DFT results

| formula | case | method | remark | result |
|---|---|---|---|---|
| clean Ru(0001) | C atom (in CH3; bonded to 3 H, and to 3 Ru of the surface) of reacted SiMe3F (split into C2H6FSi (on Ru) and CH3 (on Ru)), coverage 0.99 per nm² | r²SCAN+rVV10 | other products may be lower | smallest bonded C–H distance 1.09 Å; maximum bond distance r_max(C–H) 1.18 Å; shortest C–Ru bond length to the surface 2.17 Å; longest C–Ru(surf) bond length 2.37 Å; height z (z = 0 at the top heavy atom of the adsorbate-free surface) 1.7 Å |
| amorphous SiO2 with 4.1 OH/nm² | reaction Mo(CO)6 → Mo(CO)5* + CO at a full inhibitor layer of acetic acid (bound by AcOH + OH* → C2H3O2* + H2O; 3.4 per nm²), 1.45 nm² cell, gas at 10 Pa | transition-state theory on r²SCAN+rVV10 | not checked against measurements; one patch of a glass that a learned potential made; the slab has a lower form; with estimated vibrations | common logarithm of the net per-site reaction rate in s⁻¹ at 150 °C, competition from other reactions ignored -9.8; common logarithm of the net per-site reaction rate in s⁻¹ at 250 °C, competition from other reactions ignored -8.0; common logarithm of the net per-site reaction rate in s⁻¹ at 350 °C, competition from other reactions ignored -6.7 |
| amorphous InGaZnO4 with 6.9 OH/nm² | reaction O-[C3H9Si]* + MoO2Cl2 → O-MoO2Cl* + [C3H9Si]Cl at a full inhibitor layer of (dimethylamino)trimethylsilane (bound by SiMe3(NMe2) + H* → SiC3H9* + C2H7N; 3.4 per nm²), less one molecule per cell,, 1.16 nm² cell | r²SCAN+rVV10 | an unconfirmed saddle; one patch of a glass that a learned potential made; other bonds change too; the slab has a lower form | reacting Si–Cl bond distance at the saddle point 2.46 Å; reacting Mo–O bond distance at the saddle point 1.99 Å; reacting Si–O bond distance at the saddle point 1.86 Å; reacting Mo–Cl bond distance at the saddle point 2.54 Å |
| amorphous HfO2 with 6.7 OH groups/nm² | N atom (in C11H24HfN3; bonded to H, 2 C and Hf; donating an H bond to O) of reacted HfCp(NMe2)3 (split into C9H17HfN2 (on O) and C2H7N (with H from the slab, with no bond to the surface)), coverage 0.84 per nm² | HSE06 ΔSCF on r²SCAN+rVV10 geometries | not checked against measurements; one small patch, and a learned potential made the glass; other products may be lower | nitrogen 1s binding energy relative to that of N bonded to 2 C and one Hf in cyclopentadienyl tris(dimethylamino)hafnium vapour 0.58 eV |
| the reaction CH3C(CH2)CH3* + O* → CH3C(CH2)CH2* + OH* on Mo(110) | - | harmonic transition-state theory on r²SCAN+rVV10//rev-vdW-DF2 | the same calculation in rev-vdW-DF2 missed its lab check on barriers | log10 of the site-normalized forward rate constant in s⁻¹ at unit coverages, 200 °C 0.6; log10 of the site-normalized forward rate constant in s⁻¹ at unit coverages, 300 °C 2.8; log10 of the site-normalized forward rate constant in s⁻¹ at unit coverages, 400 °C 4.3; log10 of the reverse rate constant in s⁻¹ at 300 °C, per site at unit coverages 4.3 |
| Si(100)-(2×1) passivated with one H per dimer atom (two per dimer) | etch step (*Si)2SiCl2 → the surface without it + SiCl2(g) (SiCl2 leaving; once the site has reacted with 1 HCl), 1.18 nm² cell | r²SCAN+rVV10 | not checked against measurements | energy of reaction to the adsorbed products, desorption energy not included 3.06 eV |